Calculated properties

Calculations on Rh(acac)(cod) adsorbed on Rh(111) precovered with 7.6 O per nm² (1.57 nm² cell, acac: acetylacetonate, cod: 1,5-cyclooctadiene) with rev-vdW-DF2 (remark: the layer rearranges into a higher form than its reference, and a lower one may exist; the layer has a lower arrangement that the search missed; the search may have missed a lower arrangement of the layer) yield a longest Rh–C bond in the adsorbed species of 2.13 Å.